First-principles data

* Ba₃LaZr₂Ti₂N₈ in Pm: r2SCAN+rVV10 width of the clear window above the lowest plasmon 0.00 eV, width of the hyperbolic range of photon energy 0.16 eV, chroma C* 7, lightness L* 56, redness a* -3, yellowness b* -6
* Ca₇LaPt₂ in C2/m: r2SCAN meta-GGA shear modulus 9 GPa, Young's modulus 23 GPa
* OI-hafnium oxide: r2SCAN meta-GGA density 10.55 g/cm³, energy above competing phases 15 meV/atom, cohesive energy 7.80 eV/atom; vs lab value: HfO2 (monoclinic, P21/c): cohesive energy 7.6959 eV per atom (0 K); HfO2 (phase not stated): density 10.01 g/cm³
* NiGeS in Pmn2₁: r2SCAN+rVV10 (remark: without scattering by electrons; metallic, and in good metals electrons carry most of the heat; the lattice part leaves out scattering by electrons, so may be too high) lattice thermal conductivity along a at 300 K by the Boltzmann equation in r2SCAN 22.20 W/(m K), lattice thermal conductivity along b at 300 K by the Boltzmann equation in r2SCAN 21.43 W/(m K), lattice thermal conductivity along c at 300 K by the Boltzmann equation in r2SCAN 23.94 W/(m K), mean lattice thermal conductivity with one isotope of each element at 300 K by the Boltzmann equation in r2SCAN 24.37 W/(m K), lattice thermal conductivity in its best direction at 300 K by the Boltzmann equation in r2SCAN 23.94 W/(m K)
* Zr2O in Pnnm, spin-orbit: if heavy: r2SCAN meta-GGA phonon-limited resistivity at 300 K along the best direction in r2SCAN, with any correction for spin-orbit coupling 26.66 μΩ cm, ratio of the highest to the lowest resistivity by direction in r2SCAN, with any correction for spin-orbit coupling 1.80, phonon-limited resistivity at 77 K by Ziman's formula 3.99 μΩ cm, rise of the phonon-limited resistivity with temperature at 300 K in r2SCAN, with any correction for spin-orbit coupling 0.391 % per K, Drude lifetime of the electrons at 300 K in r2SCAN, with any correction for spin-orbit coupling 14.0 fs, plasma energy in r2SCAN, with any correction for spin-orbit coupling 3.16 eV
* LaCoO3 in R-3c, wavelength: 193: HSE06 with independent particles absorption coefficient at 193 nm on HSE06's bands 38.84 per μm, electronic permittivity by independent particles on HSE06's bands 5.53
* NaZnAlS₃ in Pmn2₁: r2SCAN meta-GGA static dielectric constant 7.8
* WRh₂ in P2₁/m: r2SCAN meta-GGA magnetic moment 0.00 μB per atom
* Zr₅C₃N₂ in I4/mmm: r2SCAN meta-GGA magnetic moment 0.00 μB per atom
* InSi₂P in Pmn2₁: r2SCAN+rVV10 computed band gap 0.83 eV
* Nd₃Ni₂B₂N₃ in I4/mmm: r2SCAN meta-GGA formation energy -1.18 eV per atom
* TaIr₆InB in F4̄3m: r2SCAN meta-GGA density 18.84 g/cm³, energy above competing phases 53 meV/atom, cohesive energy 7.00 eV/atom, states at Fermi level 0.33 per eV per atom
* SrNiCuP2 in I-4m2, (112) surface, no spin: r2SCAN meta-GGA surface energy 0.82 J/m²
* Li₃MgHf₈Zr₄N₁₆ in I4/mmm, wavelength: 633, thickness: 10: DFT (PBEsol) least plasma energy over polarisations 5.26 eV, ratio of the second-greatest to the greatest of the three principal plasma energies 1, width of the clear window above the lowest plasmon 0.30 eV, reflectance at 633 nm 5 %, plasmonic quality −ε1/ε2 at 633 nm 0.00, lightness L* 43
* Rh₄PbBi₃ in P6̄m2: DFT (PBEsol) bulk modulus 133 GPa
* Hf5N4 in P-3m1: r2SCAN meta-GGA mean ε2 of the transitions between bands from 800 to 2500 nm 40.6, mean absorption of a small sphere in water from 700 to 1350 nm 4.5 μm² per μm³, mean absorption of a small sphere in water from 400 to 700 nm 33.6 μm² per μm³
* ZnGaON in R3m: r2SCAN meta-GGA volume 11.6 Å³ per atom
* ScHf₂N₃ in P3̄m1: r2SCAN meta-GGA phonon-limited resistivity at 300 K 14.4 μΩ cm
* bismuth iron garnet (Bi₃Fe₅O₁₂) in R3c: r2SCAN+U largest atomic moment 4.04 μB, magnetisation 0.00 T, lead of parallel spins over the best other order -175 meV per magnetic atom; vs lab value: Bi3Fe5O12 (garnet, Ia-3d): saturation magnetisation 0.14 T (pulsed laser deposited film)
* Mg₂Ga₂(CN₂)₅ in P1̄: r2SCANh (remark: without LO-TO splitting) highest zone-center phonon 2224 cm⁻¹
* Ba2Sc2SnS6 in P-1: HSE06 hybrid DFT computed band gap 2.39 eV
* AgBiTi₂O₆ in Pmc2₁: HSE06 with spin-orbit coupling band gap with spin-orbit coupling in HSE06 3.35 eV, spin splitting at the valence edge in HSE06 19 meV, spin splitting at the conduction edge in HSE06 77 meV, linear coefficient of the conduction edge's spin splitting in HSE06 0.47 eV Å, share of Rashba's pattern in the conduction edge's spins in HSE06 61 %, share of the conduction edge's spins on one axis in HSE06 99 %
* NaCl-type scandium monoselenide: anisotropic Eliashberg theory in r2SCAN superconducting temperature by anisotropic Eliashberg theory in r2SCAN, with any correction for spin-orbit coupling 10.8 K
* CsInO₂ in Pbca: r2SCAN meta-GGA formation energy -1.68 eV per atom